First-principles data

compound & space group & case & theory & average distance from each atom to its closest neighbor [Å] & slab thickness between the outermost nuclei [Å] & minimum distance between any two atoms [Å] \\
\hline
Zn₂NiPt & No. 47 & (110) facet, film thickness 8.6 Å & GGA-PBEsol & 2.512 & 6.709 & 2.431 \\
TaTiSi₂ & No. 71 & (100) facet, film thickness 5.4 Å & GGA-PBE & 2.583 & 3.709 & 2.549 \\
Ni3Sn2Sb2 & C2/m & (001) surface, 5.2 Å film & GGA-PBE & 2.555 & 3.050 & 2.530 \\
Co2ZrSi2 & I4/mmm & (100) surface, 5.6 Å film & GGA-PBEsol & 2.314 & 3.970 & 2.161 \\
AgPS₃ & No. 12 & (110) facet, film thickness 17.0 Å & GGA-PBE & 2.144 & 14.81 & 1.989 \\
ordered HgS₀.₅Se₀.₅ & No. 156 & (112̄0) facet, film thickness 8.5 Å & r²SCAN & 2.511 & 7.088 & 2.447 \\
NiAs-type molybdenum mononitride & No. 194 & (101̄0) facet, film thickness 7.5 Å & GGA-PBEsol & 2.106 & 6.282 & 2.086 \\
Sn₂Ru & No. 140 & (101) facet, film thickness 4.2 Å & GGA-PBEsol & 2.642 & 2.443 & 2.641 \\
cadmium tin diarsenide (CdSnAs₂) & No. 166 & (112̄0) facet, film thickness 7.9 Å & GGA-PBEsol & 2.706 & 6.034 & 2.685 \\
Li3Al2GaO6 & P31m & (10-10) surface, 9.3 Å film & GGA-PBE & 1.782 & 8.241 & 1.666 \\
In₃AgNi & No. 156 & (112̄0) facet, film thickness 9.3 Å & GGA-PBE & 2.705 & 7.764 & 2.589 \\
2H-NbLiS₂ & - & (112̄0) facet, film thickness 5.1 Å & GGA-PBE & 2.415 & 3.712 & 2.335 \\
Al₅Cu & No. 65 & (100) facet, film thickness 5.9 Å & GGA-PBEsol & 2.703 & 4.196 & 2.556 \\
MoPt2-type Pt₂V & - & (001) facet, film thickness 4.2 Å & GGA-PBE & 2.735 & 2.794 & 2.735 \\
ordered CuIn₀.₅Al₁.₅ & No. 42 & (110) facet, film thickness 4.3 Å & GGA-PBEsol & 2.513 & 3.327 & 2.432 \\
ordered In₀.₅Ga₀.₅Sb & No. 156 & (112̄0) facet, film thickness 6.7 Å & GGA-PBEsol & 2.687 & 5.110 & 2.622 \\